Pd4CuAl3 [P4/mmm]; r²SCAN; real permittivity ε′ at 633 nm: -11; ε″(633 nm): 8.7